Computed values

At the HSEsol level, NaAgSnSe₂ (P2₁/m, #11) shows a magnetic moment of 0.00 μB/atom. At the r2SCAN level, BiScO₃ (R3c, #161) shows a magnetic moment of 0.00 μB/atom.